## LaNiAl4Ge2 in R-3m, (10-10) surface, 4.7 Å film
PET-OMat-S (machine-learned potential) results
γ_surf: 1.09 J m⁻²

## Ni3W4 (010) in Cm, #8, d_slab = 4.0 Å
r2SCAN+rVV10 results
remark: doubtful: it includes the strain energy of another functional's geometry
γ_surf: 3.09 J m⁻²